DFT results

1. OH-terminated amorphous SiO$_2$ (4.1 OH nm⁻²), reaction O-[C5H13O2Si]* + MoOCl4 → O-MoOCl3* + [C5H13O2Si]Cl at a full inhibitor layer of trimethoxy(propyl)silane (bound by Si(nPr)(OMe)3 + H* → SiC5H13O2* + CH4O; 2.8 per nm²), supercell area of 1.45 nm²: r²SCAN+rVV10 (remark: one patch of a glass that a learned potential made; the slab has a lower form) length of the reacting Si–Cl bond in the transition-state structure 2.33 Å, length of the reacting Mo–O bond in the transition-state structure 2.01 Å, length of the reacting Si–O bond in the transition-state structure 2.30 Å, length of the reacting Mo–Cl bond in the transition-state structure 2.60 Å